Task: estimate the r²SCAN result for Li<sub>3</sub>MnO<sub>4</sub> (Pmn2<sub>1</sub>).
Answer: spin polarisation of the current along its most favourable direction 0.0 %, maximum altermagnetic splitting ΔE<sub>max</sub> 0.00 eV, avg. altermagnetic splitting ΔE<sub>avg</sub> 0.000 eV and E(lowest non-altermagnetic order) − E(lowest altermagnetic order) -1.2 meV per magnetic atom